Within LDA, a bilayer of GaSe-type GaInS2 (S-In-Ga-S from the bottom) on GaSe in AbbA BccB stacking (sites lettered from the bottom, anions in capitals, strained to a common lattice) (remark: not checked against measurements) is found to have a vertical distance between the nearest atomic planes of adjacent layers of 2.981 angstrom, an electrostatic potential of the top vacuum region relative to the bottom one of 260.5 mV, an interlayer shear mode (SM) frequency for rigid layers of 14.8 cm⁻¹ and an interlayer breathing frequency ω$_{LB}$ in the rigid-layer model of 26.8 cm⁻¹.

Within r2SCAN, an O atom (bonded to 1 In and 2 Ga at 1.84 to 2.17 Å) in amorphous InGaO_x (In/Ga = 1/5) (pristine, quenched model 5) (remark: such values missed their lab check; a learned potential made the glass) is found to have a NQCC C_Q for ¹⁷O of 4.64 MHz and an asymmetry parameter η of the electric field gradient tensor of 0.39.

The $\mathrm{v_{O}}$–$\mathrm{Si_{Zr}}$ complex in monoclinic ZrO$_2$ (charge 0, at a 3-fold site of O, C1 symmetry, atom: the defect's Si, with 3 O as neighbours) was studied in RPBE at r²SCAN's lattice, where its highest single-atom vibrational wavenumber with all other atoms frozen equals 452 cm⁻¹.

gaseous SiCl2(OiPr) (name: dichloro(isopropoxo)silicon) was studied in G0W0@ωB97X-D3(BJ)//ωB97X-D3(BJ) (remark: not checked against measurements), where its vertical ionization energy from occupied level 1 (counted from the HOMO, degenerate levels as one) equals 8.8 eV, its vertical ionization energy from occupied level 2 (counted from the HOMO, degenerate levels as one) equals 11.5 eV, its vertical ionization energy from occupied level 3 (counted from the HOMO, degenerate levels as one) equals 11.8 eV, its vertical ionization energy from occupied level 4 (counted from the HOMO, degenerate levels as one) equals 11.9 eV, its vertical ionization energy from occupied level 5 (counted from the HOMO, degenerate levels as one) equals 12.2 eV and its vertical ionization energy from occupied level 6 (counted from the HOMO, degenerate levels as one) equals 12.5 eV.

An O atom (bonded to 4 In; 3.93 Å from the defect) at an O vacancy holding two H (charge 0; as two H on metals; the missing O was bonded to 4 In; nearest metals In at 2.1 Å, In at 2.2 Å, In at 2.3 Å, In at 2.4 Å and Ga at 3.2 Å) in amorphous indium gallium zinc oxide with an atomic ratio of In:Ga:Zn = 4:1:1 was studied in r2SCAN (remark: not checked against measurements; a learned potential made the glass; with the core hole its sign may differ), where its initial-state O 1s core-level binding energy shift relative to the O average in the defect-free film equals -0.12 eV and its initial-state contribution to the O 1s binding energy shift, referenced to the same atom with no defect present equals -0.07 eV.

Within r²SCAN+rVV10, SiH2(NHtBu)2 adsorbed on Si0.5Ge0.5(100), with OH on each dimer's Si and H on its Ge, on alternate sides of the row (0.41 intact molecules per nm²) (remark: one random arrangement of the alloy) is found to have a surface distortion energy of 0.19 eV, an E$_{def}$(adsorbate) of 0.25 eV, an adsorbate-surface interaction energy E$_{int}$ at the adsorbed geometry of -1.49 eV and an E$_{ads}$,nl (nonlocal dispersion part of the adsorption energy) of -0.52 eV.

Within HSE06 on r²SCAN geometries, an O atom (of a hydroxyl; neighbours Ga at 1.88 Å (which has 4 O), Ga at 1.88 Å (5 O); H at 1.015 Å; 1.01 Å from the defect) at interstitial H (charge -1; as a hydroxyl; nearest metals Ga at 2.4 Å, Ga at 2.4 Å, Ga at 2.5 Å, Ga at 3.0 Å and Ga at 3.2 Å) in a-Ga$_2$O$_3$ (remark: such values missed their lab check; a learned potential made the glass; metals trap two of the electrons) is found to have a NQCC C_Q for ¹⁷O of 7.18 MHz and an asymmetry parameter η of the electric field gradient tensor of 0.44.

An O atom (neighbours Zn at 2.00 Å (which has 4 O), In at 2.11 Å (5 O), In at 2.19 Å (6 O), In at 2.41 Å (5 O); 3.24 Å from the defect) at an O vacancy (charge 0; the missing O was bonded to 3 In; nearest metals In at 1.7 Å, In at 1.8 Å, In at 2.1 Å, In at 3.5 Å and In at 3.8 Å) in amorphous In-Zn oxide (In:Zn = 5:1) was studied in LAK with a full core hole on r²SCAN geometries (remark: such values missed their lab check; a learned potential made the glass; it may ionize in a larger cell), where its O K-edge XANES onset shift (same atom, with defect minus without) equals 0.06 eV and its E$_{centroid}$(with defect) − E$_{centroid}$(without defect) for the same atom's O K-edge absorption equals 0.04 eV.

Interstitial O (1.7 Å into the amorphous Al2O3 from the electrode's outer plane; nearest its centre are O at 0.0 Å, Al at 1.7 Å and Ti at 1.7 Å) in a stack of TiN(001)/a-Al$_2$O$_3$/TiN(001) (+5.2 O/nm²) was studied in PBEsol on r²SCAN geometries (remark: atoms' shifts narrowly missed their lab check; one small model of the interface; the stack has a lower, rebuilt form; includes a wider rearrangement of the stack; atoms move off their sites), where its initial-state O 1s XPS shift produced by the defect at a single atomic site 3.2 Å from its center equals -0.07 eV, its initial-state Ti 2p core-level shift (CLS) in binding energy due to the defect for a single atom at 3.3 Å from its centre (3rd highest in value of 3 inequivalent sites there) equals -0.16 eV, its initial-state contribution to the defect-induced Ti 2p binding-energy shift ΔE$_B$ of an individual atom 3.3 Å from the defect center (algebraically 2nd highest of 3 distinct shifts at that distance) equals 0.18 eV and its initial-state Ti 2p BE shift due to the defect for the atom with the highest of 3 distinct values 3.3 Å from its center equals 0.51 eV.

Within rev-vdW-DF2//r²SCAN+rVV10, the etch step (*C)2(*CH)CH + Cl2(g) → (*C)2CHCl + *CHCl (Cl2 breaking the C-C dimer bond) on H-terminated diamond(100)-(2×1) with one H per dimer atom (1.01 nm² supercell) (remark: not checked against measurements) is found to have a product energy with respect to the separated reactants of 1.89 eV and an E$_{rxn}$ at the lowest-energy site found, separated reactants → product of 1.19 eV.

Within PBEsol ΔSCF on HSE06 geometries, an O atom (bonded to 1 Al at 1.76 Å and 2 In at 2.05 to 2.16 Å; 4.2 Å from the defect's centre; 2.0 Å into the amorphous InGaZnO4 from the interface) at an O vacancy with added 2 Cl (charge 0; 0.9 Å into the amorphous InGaZnO4 from the interface) in a stack of amorphous Al2O3 on amorphous InGaZnO4 (remark: atoms' shifts narrowly missed their lab check; one small model of the interface; includes a wider rearrangement of the stack) is found to have a defect-induced shift in the O 1s binding energy of the same atom of 0.44 eV, an O 1s initial-state shift referenced to the same atom without the defect of 0.45 eV and a screening part of the defect-induced O 1s core-level shift (same atom, with vs. without the defect) of -0.01 eV.

Ti–O bond cleavage in TiF$_3$-OTi(OH)$_3$ (a cluster model of TiO$_2$) by HCl in aqueous solution (extra explicit H2O: 3, etchant: 1 mol/L, preassociated, pathway: metal binds incoming ligand first) was studied in r²SCAN-D4/SMD//B3LYP-D4 (remark: this method missed its lab check; includes the metal's uptake of water; the metal may hold too few waters; forms with a further bridge, which can be much lower, were left out), where its ΔG(separated reactants → reactant complex) at 25 °C equals -49.2 kJ mol⁻¹, its free energy of the Ti–Cl bond-forming transition state TS1 relative to the isolated reactants at 25 °C equals -28.0 kJ mol⁻¹, its Gibbs free energy at 25 °C of intermediate Int1 (after the metal binds a new ligand other than water, before bond cleavage) referenced to the infinitely separated reactants equals -57.2 kJ mol⁻¹, its Gibbs energy ΔG of transition state 2 (transfer of hydrogen) relative to the infinitely separated reactants at 25 °C equals -14.7 kJ mol⁻¹ and its Gibbs free energy change from the isolated reactants to transition state 3 (titanium–oxygen bond scission) at 25 °C equals 0.3 kJ mol⁻¹.